- Si0.5Ge0.5(100)-(2×1), with one Cl on each dimer atom, one impact of a neutral 15 eV Ar atom, incident along the normal, on a line that passes 0.53 Å from Cl 2.0 Å above the top and 1.22 Å from Ge at the top, slab at 0 K, depths below the host's highest atom, negative above it: r2SCAN molecular dynamics (remark: one trajectory, not a mean) lattice kinetic energy of the slab at time 60.1 fs 8.70 eV, lattice kinetic energy of the slab at time 74.8 fs 6.62 eV, lattice kinetic energy of the slab at time 92.8 fs 4.13 eV, lattice kinetic energy of the slab at time 107.8 fs 3.51 eV, lattice kinetic energy of the slab at time 137.8 fs 4.11 eV, lattice kinetic energy of the slab at time 152.8 fs 3.69 eV
- bare monoclinic HfO2(-111), one impact of a neutral 25 eV He atom, incident along the normal, on a line that passes 0.80 Å from O 1.2 Å below the top and 1.59 Å from Hf 1.2 Å below the top, slab at 0 K, depths below the host's highest atom, negative above it: r2SCAN molecular dynamics (remark: the total energy wasn't well conserved; one trajectory, not a mean) lattice kinetic energy of the slab at time 13.1 fs 3.21 eV, lattice kinetic energy of the slab at time 15.2 fs 2.65 eV, lattice kinetic energy of the slab at time 26 fs 4.00 eV, lattice kinetic energy of the slab at time 41.7 fs 4.58 eV, lattice kinetic energy of the slab at time 85.3 fs 7.90 eV, lattice kinetic energy of the slab at time 179.6 fs 9.20 eV
- Si(100)-(2×1), with one Br on each dimer atom, one impact of a neutral 25 eV Cl atom, incident along the normal, aimed at a point 0.1 Å from the highest Si atom, on a line that passes 0.77 Å from Br 2.1 Å above the top and 0.10 Å from Si at the top, slab at 0 K, depths below the host's highest atom, negative above it: r2SCAN molecular dynamics (remark: one trajectory, not a mean) lattice kinetic energy of the slab at time 0.8 fs 0.00 eV, lattice kinetic energy of the slab at time 6.1 fs 0.00 eV, lattice kinetic energy of the slab at time 11.5 fs 0.00 eV, lattice kinetic energy of the slab at time 16.9 fs 0.01 eV, lattice kinetic energy of the slab at time 22.9 fs 1.20 eV, lattice kinetic energy of the slab at time 25.2 fs 4.09 eV
- reconstructed adsorbate-free β-Si3N4(0001), one impact of a neutral 15 eV Ar atom, normal incidence, aimed at a point 0.1 Å from the middle of the widest gap between the top atoms, trajectory passing 0.24 Å from N 1.7 Å below the top and 1.54 Å from Si 1.9 Å below the top, slab at 0 K, depth measured down from the host's highest atom, negative above it: r2SCAN molecular dynamics (remark: one trajectory, not a mean) lattice kinetic energy of the slab at time 84.5 fs 2.63 eV, lattice kinetic energy of the slab at time 98.6 fs 2.96 eV, lattice kinetic energy of the slab at time 112.6 fs 3.86 eV, lattice kinetic energy of the slab at time 127.7 fs 4.46 eV, lattice kinetic energy of the slab at time 141.7 fs 2.91 eV, lattice kinetic energy of the slab at time 183.4 fs 2.64 eV
- non-crystalline Al2O3 with F, in reconstructed form, one impact of a neutral 35 eV Ar atom, normal incidence at 0 K, aimed 0.1 Å off the highest Al, the path missing an F 1.3 Å above the top by 0.84 Å and a top-level Al by 0.10 Å, z measured downward from the host's highest atom, negative above it: r2SCAN molecular dynamics (remark: one trajectory, not a mean; a learned potential made the glass) lattice kinetic energy of the slab at time 31.2 fs 18.71 eV, lattice kinetic energy of the slab at time 46.4 fs 21.50 eV, lattice kinetic energy of the slab at time 66.8 fs 16.88 eV, lattice kinetic energy of the slab at time 93.5 fs 14.97 eV, lattice kinetic energy of the slab at time 118.8 fs 15.58 eV, lattice kinetic energy of the slab at time 142.5 fs 14.35 eV
- pristine TiN(100), one impact of a neutral 15 eV Ar atom, at normal incidence, aim 0.1 Å from the highest Ti, passing 0.10 Å from Ti at depth 0.2 Å and 0.10 Å from N at depth 2.2 Å, slab at T = 0 K, depths relative to the highest host atom (positive below, negative above): r2SCAN molecular dynamics (remark: one trajectory, not a mean) lattice kinetic energy of the slab at time 1.3 fs 0.00 eV, lattice kinetic energy of the slab at time 8.9 fs 0.00 eV, lattice kinetic energy of the slab at time 16.6 fs 0.00 eV, lattice kinetic energy of the slab at time 24.2 fs 0.01 eV, lattice kinetic energy of the slab at time 32.7 fs 0.73 eV, lattice kinetic energy of the slab at time 36.7 fs 3.71 eV